Simulation summary

When GaAl2N3 (P3m1) (-1% (0001) biaxial strain) is calculated with PBE, the atomic volume is 10.8 Å³ per atom.